Calculated properties

triclinic Mg3CdHgSeTe4 (No. 1) was studied in DFT (r2SCAN), where its hole effective mass m_h* harmonically averaged over directions equals 0.408 m_0, its polycrystalline shear modulus in the Voigt-Reuss-Hill approximation equals 14.46 GPa, its aggregate Young's modulus Y (VRH) equals 38.80 GPa, its mixing energy relative to Cd4HgSeTe4 and Mg4HgSeTe4 in the I-4 structure equals 0.540 meV per atom, its ν (Hill average) equals 0.342 and its polycrystalline longitudinal sound velocity equals 3.487 km/s.
Within r2SCAN+rVV10, orthorhombic Hf2ZrCoCu2Al3 (No. 38) is found to have a near-Fermi-level density of states (DOS, window half-width ≈ 0.2 eV) of 0.645 states/eV per atom.
Y_In[0] (site 2 of 2) in rhombohedral CsYIn2Cl6 (No. 146) (supercell size: 30 atoms, reference: pure elements) was studied in BLYP (remark: doubtful: it includes the strain energy of another functional's geometry), where its formation enthalpy equals 0.2 eV.
Within SevenNet-0 (machine-learned potential), trigonal Ag5Cu4 (No. 164) is found to have a B_0 of 104 GPa.